Computed values

| compound | case | theory | remark | ε(-1/-2) − E_VBM, GaAs [eV] |
|---|---|---|---|---|
| gallium occupying an arsenic lattice site near the interface of Al₂O₃ on As-terminated GaAs(001) | 1.5 Å into the GaAs from interface 2, the lower As-terminated (001) face of GaAs against Al2O3, at a site bonded to 1 Al + 1 As + 2 Ga | TASK | one site in one model; the same calculation in HSE06 missed its lab check | 0.83 |